r2SCAN+U gives Au1 Fe1 O2 [R$\bar{3}$m] a bulk elastic modulus of 165 GPa.

r²SCAN predicts that beta-Zn$_3$(PO$_4$)$_2$ [P2$_1$/c] (temperature: 300) has a κ$_L$,c(300 K) from DFT (r2SCAN) + phonon BTE of 1.60 W/(m·K).